Simulation summary

With r²SCAN, we obtain for a Zn atom (with a share of the trapped electrons; neighbours O at 2.01, 2.03 and 2.04 Å; nearest metal Zn at 2.66 Å; 1.55 Å from the defect) at an O vacancy (charge 0; the missing O was bonded to 2 In and 2 Zn; nearest metals Zn at 1.6 Å, Zn at 1.7 Å, In at 2.0 Å, In at 2.3 Å and Ga at 3.3 Å) in amorphous In-Ga-Zn oxide (In:Ga:Zn = 5:1:3) (remark: such values missed their lab check; a learned potential made the glass; the structure isn't a minimum in HSE06; the sign means little, as η is near 1) a C_Q(⁶⁷Zn) of -10.3 MHz and an EFG asymmetry parameter η of 0.91.